ordered BeTe₀.₅S₀.₅ (#10) / LDA (remark: doubtful: it includes the strain energy of another functional's geometry) / energy of mixing from BeTe and BeS in the R-3m structure: 34.72 meV/atom